Calculated properties

Compound, Symmetry, System, Theory, Result
Ba₃TiCr₂O₉, P6₃/mmc, -, PBE+U, lattice constant a 5.704 angstrom; c-axis lattice parameter 13.98 angstrom
double perovskite Cs₂CuBiCl₆, Fm3̄m, under an applied pressure of 4 GPa, PBE+D3, mh* (harmonic average over directions) 0.413 mₑ